Simulation summary

| compound | case | method | ¹⁴N Fermi contact hyperfine constant [MHz] | ¹⁴N anisotropic hyperfine constant b (A∥ = a + 2b) [MHz] | quadrupolar coupling constant C$_{Q}$ for nitrogen-14 [MHz] | integrated spin magnetization in the atom's Voronoi volume [electrons] |
|---|---|---|---|---|---|---|
| aluminum nitride AlN | vacancy–Be defect pair ($\mathrm{V_{N}}$–$\mathrm{Be_{Al}}$), charge -1, spin 1/2, about Cs symmetry, nucleus: N with 4 Al at 1.88 to 1.91 Å, 1.91 Å from the atom with the most spin, mean of 2 alike | PBEsol on HSE06 geometries | 15.5 | 1.15 | 0.14 | 0.029 |